First-principles data

TmTbS$_2$Cl$_2$ (Pmm2); r²SCAN+rVV10; formation energy: -2.54 eV per atom